DFT results

| crystal | space group | method | result |
|---|---|---|---|
| Zr3Fe8Ga | No. 160 | DFT-r2SCAN | net magnetic moment 1.27 μB per atom |
| TaVMo2 | No. 51 | DFT-r2SCAN | volume 15.5 Å³ per atom |